DFT results

| compound | symmetry | system | method | remark | result |
|---|---|---|---|---|---|
| Mg2Ga5 | I4/mmm | neutral Ga vacancy (9-fold site), 28-atom cell | HISS | - | electronic density of states near the Fermi level (within about 0.4 eV) 0.280 states/eV per atom |
| In3Te | R-3m | - | HSE03+SOC | - | computed bandgap 0.0 eV |
| ZnInGaSe3Te | P1 | neutral Se interstitial, 35-atom cell, from the pure elements | DFT (r2SCAN) | - | formation enthalpy 1.3 eV |
| Ba3VO5 | I4/mcm | Sr substituting for Ba (10-fold site), 1 in 12 | DFT (PBEsol) | - | electronic density of states near the Fermi level (within about 0.4 eV) 0.319 states/eV per atom; spin polarization near the Fermi level 79.48 %; M_tot per cell 4 μ_B; largest local spin magnetic moment μ_spin 0.724 μ_B |
| (10-10) Hf3Ir3GaGe2 surface | No. 189 | 16.9 Å slab | hybrid DFT (HSE06) | - | computed bandgap 0.0 eV |
| (110) YZn4Ga2 surface | No. 65 | 11.6 Å slab | r2SCAN-L | - | electronic density of states near the Fermi level (within about 0.2 eV) 0.360 states/eV per atom |
| K2InBiBr6 | No. 146 | arsenic incorporated on the bismuth sublattice (As_Bi), 1-in-4 replacement | hybrid DFT (HSE06) | - | computed widest band gap in the vicinity of the Fermi level 2.334 eV; computed HOMO-LUMO gap 2.334 eV |
| Zr2Pt3PdSi4 | No. 115 | neutral interstitial silicon (Si_i), vs. pure elements, 40 atoms/cell | hybrid DFT (HSE06) | doubtful: it includes the strain energy of another functional's geometry | formation enthalpy 3.4 eV |
| MgScRhIn3 | No. 51 | hafnium incorporated on the scandium sublattice (Hf_Sc), 1-in-4 replacement | DFT (r2SCAN) | - | lattice constant a 8.782 Å; cell parameter along the b axis 3.751 Å; c 7.442 Å; average of the 11 shortest interatomic distances from the doping site 3.196 Å; lattice volume change on a per-atom basis -0.697 % |
| (101) Ru4RhAl5 surface | No. 123 | 8.7 Å slab | HSE12s+SOC | - | electron work function 3.9 eV |
| (110) MgHf3N surface | No. 63 | 12.5 Å slab | DFT (r2SCAN) | - | electronic density of states near the Fermi level (within about 0.2 eV) 0.767 states/eV per atom |
| HfZr2Ag | - | (110) film, about 9 Å thick, with Nb for the outermost Zr | DFT (PBEsol) | - | computed bandgap 0.0 eV |
| GeSi5 | P-6m2 | neutral Si vacancy (site 5 of 5), 48-atom cell, Si-rich | MACE-MPA-0 (machine-learned potential) | doubtful: the cell, or its vacuum, may be too small for this result | formation enthalpy 2.9 eV |
| (10-10) In2GaP2As surface | No. 164 | 9.9 Å slab | HSEsol | - | electronic density of states near the Fermi level (within about 0.2 eV) 0.151 states/eV per atom |
| Cs2PtBi2 | No. 63 | - | hybrid DFT (HSE06) | - | heat of formation -0.5 eV atom⁻¹ |
| full-Heusler TiRu2Si | - | - | DFT (r2SCAN) | - | cell volume per atom 13 A^3/atom |
| Ni3In | P63/mmc | (0001) surface, 6.2 Å film | hybrid DFT (HSE06) | - | electron work function 4.5 eV |
| Zr6AuSn | Pm-3 | Bi substituting for Sn, 1 in 4 | hybrid DFT (HSE06) | - | energy of substitution 0.5 eV |
| Bi2S3 | R-3c | (0001) surface, 9.3 Å film | DFT (PBEsol) | - | E_surf 0.4 J/m² |
| ZrNiGe2 | No. 129 | - | r2SCAN+SOC | - | electronic density of states near the Fermi level (within about 0.4 eV) 0.622 states/eV per atom |
| Sr2YAgSe4 | No. 10 | neutral yttrium vacancy defect (v_Y), cell size N_atoms = 32 | DFT (r2SCAN) | doubtful: the moment doesn't fit the electron count, so bands are partly filled on this k-mesh | M_tot per cell 2.136 μ_B; largest local spin magnetic moment μ_spin 0.201 μ_B |
| K3OBr | No. 221 | sulfur incorporated on the oxygen sublattice (S_O), with 25% sulfur | PBE0 | - | computed widest band gap in the vicinity of the Fermi level 2.945 eV; computed HOMO-LUMO gap 2.945 eV |
| TiMoCo6 | P4/mmm | neutral Ti-on-Co antisite (next to 8 Co and 4 Ti), 32-atom cell, from the pure elements | DFT (PBEsol) | - | formation enthalpy 0.3 eV |
| Cd4S3Te | Cm | - | PET-OMAD-S+D3(BJ) (machine-learned potential) | - | bulk modulus B_0 58 GPa |